CoAg [P4mm] | DFT-PBEsol | V/N 13.6 Å³ per atom